Computed values

transition-state theory on HSE06-D3(BJ)//r²SCAN+rVV10 run on OH-terminated α-cristobalite SiO2(101), 4.9 single SiOH/nm², reaction O-Ni(iPr-amd)* + N2H4 → O-Ni(NHNH2)* + HiPr-amd (co-reactant's ligand exchange; following O-H* + Ni(iPr-amd)2 → O-Ni(iPr-amd)* + HiPr-amd; the grafted Ni is bonded to one O and one OH of the surface; iPr-amd = N,N'-diisopropylacetamidinato), slab model with a 1.63 nm² lateral cell (remark: r2SCAN+rVV10 missed its lab check on barriers; a higher saddle may lie on the way; a spin crossing wasn't calculated; the products lie above the transition state; the reference surface isn't in its lowest form; the reference surface relaxed to a lower form; the surface rearranged as it relaxed) finished: log10 k_ads→TS (k in s⁻¹) at 300 °C = 5.7, log10 k_ads→TS (k in s⁻¹) at 400 °C = 6.8